## the aqueous oxidation of the Ge-H bond of GeH2(SiH3)-H (a cluster model of SiGe) by peracetic acid, 3 further explicit waters, etchant at 1 mol/L, one-step oxidation
PBE0-D3(BJ)/SMD//B3LYP-D4 results
remark: this method missed its lab check; B3LYP-D4 and ωB97M-V disagree, so the saddle may be misplaced; ωB97M-V's barriers for Ge and SiGe are far above those from measured etch rates
Δ‡G at 25 °C (greatest increase from the reactants or any preceding local minimum): 105.1 kJ mol⁻¹
common logarithm of the transition-state theory (TST) rate per bond per second in 1 molar etchant at 25 °C: -5.6